Crystal  Case  Theory  Remark  IR intensity per cell with the field normal to the surface [km/mol]
α-cristobalite SiO2(101) with 4.9 single silanols per nm²  band of the bend of OH bonded to Si (mixed with the motion of the slab's own bonds; the lower in wavenumber of 2 such; one mode per cell) at the reacting site after the step O-HfCl3* + N2H4 → O-HfCl2(NHNH2)* + HCl (earlier: HfCl4 binds at O-H and loses Cl as HCl), 1.6 nm² cell  rev-vdW-DF2  not checked against measurements; the product may have lower forms; less sure, as it couples to atoms that were held  100